DFT results

GFN1-xTB (tight binding) gives ordered Ge0.625Si0.375 in P3m1 (+2.4% [1-100] uniaxial strain) a computed band gap Eg of 0.00 eV.

BLYP predicts that In5GaPAs5 in P3m1 (+1.5% biaxial strain parallel to (0001)) (remark: doubtful: the gap is so narrow that the bands may be crossed or inverted) has a computed band gap Eg of 0.05 eV.

DFT (PBEsol) gives a sheet of WSTe a computed band gap Eg of 1.25 eV.

optB88-vdW gives TiTaSi in Ima2 a computed band gap Eg of 0.00 eV.